1. LaHI2 (P63/mmc): HSE06+D3(BJ) calculated band-gap energy 3.9 eV
2. chalcopyrite CdSnP2 (I-42d): GLLB-SC calculated band-gap energy 1.1 eV; vs experiment: band gap 1.23 eV (77 K, direct, A transition, photoluminescence)